DFT results

With PBEsol, we obtain for the (110) surface of RhPtAl2 (P4/mmm) (8.8 Å film) an electron work function of 4.84 eV.

With PBE, we obtain for γ-molybdenum monocarbide (P-6m2, No. 187) a unit-cell parameter a of 2.913 angstrom, a c of 2.824 angstrom, a crystal density of 8.638 g/cm³, a mean nearest-neighbor separation of 2.196 angstrom and a closest atom–atom distance of 2.196 angstrom. Measurements on it find a = 2.9, c = 2.81 Å (simple hexagonal) and a density of 8.65 g/cm³ (γ, hexagonal).